First-principles data

Formula  Symmetry  Theory  Remark  Hole mass (harmonic mean over directions) [m_e]
cubic LaAlO3  Pm-3m  mBJ  doubtful  1.758